Simulation summary

Mn3AlH (space group P4mm), element: H / r2SCAN / E_hull after complete H extraction 24 meV atom⁻¹
H2Pd3 (space group P-3m1, #164), element: H / r2SCAN / E_hull after complete H extraction 1 meV atom⁻¹
HLaNiSi (space group I41md, #109), element: H / PBE / E_hull after complete H extraction -28 meV atom⁻¹
LaGaAlH (space group I41md), element: H / r2SCAN / E_hull after complete H extraction 17 meV atom⁻¹